Simulation summary

Formula	Space group	System	Functional	Remark	Result
indium gallium oxide (amorphous, 1 In per 1 Ga)	-	O atom (of those within 4 Å) whose 1s level changes most at an O vacancy (charge 0)	LAK with a full core hole on r²SCAN geometries	such values missed their lab check; a learned potential made the glass; some sites may ionize in a larger cell; some sites aren't minima in HSE06; some sites include a lasting rearrangement of the glass	mean O K-edge leading-edge position at 0.25 Mb for the 3 sites with 2 In and 2 Ga in the first coordination shell (1 eV broadening, calibrated to the experimental ZnO peak position) 531.46 eV; 3-site average of the K-shell photoabsorption threshold E$_{th}$ of O in 3-fold In coordination (0.25 Mb crossing, 1 eV smearing, calibrated to the experimental ZnO peak position) 531.34 eV; mean O K-edge leading-edge position at 0.25 Mb for the 3 sites with 3 In and 1 Ga in the first coordination shell (1 eV broadening, calibrated to the experimental ZnO peak position) 531.53 eV; mean O K-edge leading-edge position at 0.25 Mb for the 5 sites with 1 In and 2 Ga in the first coordination shell (1 eV broadening, calibrated to the experimental ZnO peak position) 532.12 eV; site-averaged O K-edge XANES centroid (32 sites, range 528–548 eV, broadening 1 eV, aligned to the experimental ZnO peak) 538.50 eV; O K-edge XANES centroid energy (min. of 32 sites, range 528–548 eV, broadening 1 eV, calibrated to the expt. ZnO peak) 537.92 eV
gallium zinc oxide (amorphous, 1 Ga per 2 Zn)	-	O atom (bonded to 4 Zn; 2.69 Å from the defect) at interstitial H (charge -1; as a hydroxyl; nearest metals Zn at 2.4 Å, Zn at 2.5 Å, Zn at 2.6 Å, Zn at 2.6 Å and Ga at 3.2 Å)	r2SCAN meta-GGA	such values missed their lab check; a learned potential made the glass; metals trap two of the electrons, and in HSE06 such forms are almost never as stable as charge +1; includes a lasting rearrangement of the glass; the sign means little, as η is near 1	C_Q (e²qQ/h) of ¹⁷O 2.85 MHz; electric-field-gradient (EFG) asymmetry η 0.99
V_O + H near the interface of m-HfO$_2$(001) on amorphous SiO$_2$	-	defect depth 0.5 Å from interface 2, host m-HfO$_2$	r2SCAN meta-GGA	one site in one model; a metastable level in HSE06; the same calculation in HSE06 missed its lab check	Fermi level above the monoclinic HfO$_2$ VBM at which charge states +1 and 0 have equal formation energy 3.73 eV; Fermi level above the monoclinic HfO$_2$ VBM at which charge states 0 and -1 have equal formation energy 3.26 eV
β-Si$_3$N$_4$(0001) functionalized with NH$_2$ at 6.0/nm² and NH at 6.0/nm²	-	band of the torsion of NH2 bonded to Hf (2 modes per cell) at the reacting site after the step N-H* + N-Hf(NH2)3* → (N)2Hf(NH2)2* + NH3 (earlier: HfCl4 binds at N-H and loses Cl as HCl, then NH3 replaces the grafted group's Cl with NH2, releasing HCl (three times)), computational cell 1.5 nm² in area	DFT (PBEsol)	not checked against measurements; the product may have lower forms; less sure, as it couples to atoms that were held	IR band intensity per simulation cell (electric field along the surface normal) 0.8 km/mol
3C-silicon carbide	F$\bar{4}$3m	pair made of substitutional P on the Si site and a H interstitial defect, 3C polytype, charge +1, spin 1/2, about C3v symmetry, nucleus: C with 4 Si at 1.87 to 1.90 Å, 3.56 Å from the atom with the most spin, mean of 3 alike	r²SCAN on HSE06 geometries	this charge is never the stable one; in a test radical the isotropic part was over 25% off the all-electron value	isotropic ¹³C hyperfine coupling constant 7.87 MHz; dipolar part of the ¹³C hyperfine interaction, (A∥ − A$_{iso}$)/2 0.20 MHz
hydroxylated monoclinic ZrO$_2$($\bar{1}$11) surface (4.5 bridging OH/nm²)	-	surface Zr atom (bonded to 6 O; 1.4 Å below the adsorbate-free surface's top heavy atom) beside intact adsorbed EtCOOH, coverage 0.75 × 10¹⁴ cm⁻²	r²SCAN+rVV10	at best metastable, as a reacted form is lower; a bond of the surface opens	shortest Zr–O bond 1.97 Å; distance from Zr to its farthest bonded O neighbor 2.21 Å
first intermediate in the aqueous cleavage of the Si-As bond of SiF3-AsH2 (a cluster model of arsenic-doped silicon) by F⁻	-	3 further explicit waters, etchant at 1 mol/L, associative path; at this point: adduct	ωB97M-V/SMD//B3LYP-D4	-	Wiberg bond order (WBO) of the silicon–arsenic bond to the leaving group 0.90; IAO charge on the central Si atom 1.75 e; intrinsic atomic orbital (IAO) charge of the departing arsenic -0.15 e
monoclinic hafnia	P2$_1$/c	pair made of substitutional W on the Hf site and substitutional Y on the Hf site, charge 0, spin 1/2, about C1 symmetry, nucleus: W with 7 O at 1.92 to 2.22 Å, part of the defect and with the most spin	HSE06 hybrid DFT	transition-metal guests' couplings missed their lab check; much of the isotropic part may be the PAW potential's error; the PAW potential made test molecules' isotropic parts too large; the orbital term is left out, and may be large; the isotropic part lacks core polarization; in a test radical the isotropic part was over 25% off the all-electron value	tungsten-183 isotropic HFCC -175 MHz
α-cristobalite SiO$_2$ (101) slab, NH$_2$ coverage 4.9 nm⁻²	-	etch step (*O)3Si(NH2) + HF(g) + HF(g) → (*O)3SiF + HF(g) + NH3(g) (HF replacing NH2, with a second HF as the proton's relay), simulation box with 1.63 nm² in-plane area	r²SCAN+rVV10	the surface is metastable, as it has a lower form	vibrational zero-point correction to ΔE‡ with respect to the pre-reaction adsorption complex 0.06 eV; zero-point correction to the barrier measured from the separated reactants 0.22 eV; vibrational zero-point term in the energy of co-adsorption of both unreacted molecules 0.16 eV; ZPE correction to the reaction energy (separated reactants → separated products) 0.04 eV
the reaction HCOOH* → COOH* + H* on Rh(211) precovered with 1.7 acac per nm²	-	1.78 nm² cell, acac: acetylacetonate	r²SCAN+rVV10//rev-vdW-DF2	the same calculation in rev-vdW-DF2 missed its lab check on clean surfaces' barriers; any barrier to entering the layer is left out; no saddle, as the path falls straight to the products; the slab's lower magnetic state isn't used	E$_{max}$ of the proposed path vs. gas-phase reactant -1.07 eV
solid Co(C13H14) (C13H14 has SMILES c1c[cH-]c(CCCc2ccc[cH-]2)c1)	-	molecular crystal, space group Pc, 2 formula units per primitive cell	rev-vdW-DF2	this method missed its lab check on differences between like compounds; this functional's sublimation energies depend on the pseudopotentials	energy change on relaxing an isolated molecule from its crystal geometry -0.6 kJ/mol
hafnium mononitride	Fm$\bar{3}$m	random distribution of Ta on the Hf sublattice, Hf-site fraction 24%, overall site fraction 12.0/100	r²SCAN on PBEsol geometries	-	rough proportion of the projected density of states (PDOS) at the Fermi energy due to hafnium 49 %; rough proportion of the projected density of states (PDOS) at the Fermi energy due to nitrogen 17 %; rough proportion of the projected density of states (PDOS) at the Fermi energy due to tantalum 34 %
bare β-Ga$_2$O$_3$ (010) surface	-	surface Ga atom (bonded to 5 O; 1.7 Å below the adsorbate-free surface's top heavy atom) beside reacted GaMe3 (split into C2H6Ga (on O) and CH3 (on Ga)), coverage 0.73 × 10¹⁴ cm⁻²	r²SCAN on r²SCAN+rVV10 geometries	the surface is metastable, as it has a lower form; other products may be lower	Ga Bader charge (ground state) 1.95 e; QTAIM charge of Ga in the presence of the core hole, including the hole's charge 2.32 e
a-InGaZnO$_4$ obtained at a quenching rate of 3 K ps⁻¹	-	Zn atom (neighbours O at 1.91, 1.97 and 2.05 Å; H at 1.87 Å; nearest metal Zn at 3.12 Å; 1.87 Å from the defect) at an O vacancy holding one H (charge +1; as H on metal; the missing O was bonded to 2 In and 2 Zn; nearest metals Zn at 1.9 Å, In at 2.0 Å, Zn at 2.3 Å, In at 2.4 Å and Ga at 3.4 Å)	HSE06 on r²SCAN geometries	such values missed their lab check; a learned potential made the glass	C_Q(⁶⁷Zn) -26.8 MHz; electric-field-gradient (EFG) asymmetry η 0.41
amorphous Ga-Zn oxide (Ga:Zn = 2:1)	-	Zn atom (bonded to 4 O; 3.43 Å from the defect) at an O vacancy (charge 0; the missing O was bonded to 3 Ga; nearest metals Ga at 1.3 Å, Ga at 1.8 Å, Ga at 2.9 Å, Zn at 3.4 Å and Ga at 3.5 Å)	LAK on r²SCAN geometries	such values missed their lab check; a learned potential made the glass; includes a lasting rearrangement of the glass	C_Q(⁶⁷Zn) 28.3 MHz
rutile SnO2	P42/mnm	Ag on Sn's site, charge 0, spin 1/2, about C2h symmetry, nucleus: Sn with 6 O at 2.02 to 2.07 Å, 3.74 Å from the atom with the most spin, mean of 2 alike	DD-PBE0 on HSE06 geometries	-	N↑ − N↓ in the atom's Voronoi cell 0.000 electrons